Simulation summary

Compound	Symmetry	Theory	Result
hexagonal Zr3NiPt2Al3	P-62m	r2SCAN meta-GGA	B0 161 GPa
RbCuPaTe4	P21/m	HSE06 hybrid DFT	theoretical bandgap energy 0.0 eV
Sr5Ge2Te2	Cmce	r2SCAN+rVV10 shifted to the HSE06 gap	real part of the refractive index for E ∥ a at 589 nm 3.80; refractive index along the b axis at 589 nm 3.72; index of refraction for c-polarized light (589 nm) 4.11
hexagonal CaCu	P6_3/mmc	r2SCAN+rVV10	N(EF) 0.50 per eV per atom
monoclinic LaVN2	C2	r2SCAN meta-GGA	maximum sphere-projected spin moment 1.06 μ_B
monoclinic V8Cr2Ir	C2/m	r2SCAN meta-GGA	3d orbital population per V atom (occupied states) 4.0; barycentre of the filled part of the V 3d band referenced to the Fermi energy -1.59 eV; 3d orbital population per Cr atom (occupied states) 5.3; barycentre of the filled part of the Cr 3d band referenced to the Fermi energy -1.59 eV; 5d orbital population per Ir atom (occupied states) 7.8; barycentre of the filled part of the Ir 5d band referenced to the Fermi energy -4.09 eV
hexagonal CaRhAs	P-62m	r2SCAN meta-GGA	bare Drude plasma energy 3.80 eV; lowest principal unscreened plasma frequency 1.00 eV; lowest plasmon excitation energy 14.97 eV; solar absorptivity of the opaque material 47 %; visible light transmittance of a 10 nm film 37 %; spectral extent of optical hyperbolicity 0.59 eV
tetragonal SrIr2SnSb	P4/nmm	r2SCAN meta-GGA	zz component of the Sr electric-field-gradient tensor in its principal axis system 2.51 ×10²¹ V/m²; strontium electric field gradient (EFG) asymmetry parameter 0.00; absolute value of the nuclear quadrupole coupling constant of strontium 18.5 MHz; maximum strontium nuclear quadrupole resonance (NQR) frequency 3.09 MHz; zz component of the Sn electric-field-gradient tensor in its principal axis system -9.60 ×10²¹ V/m²; tin electric field gradient (EFG) asymmetry parameter 0.00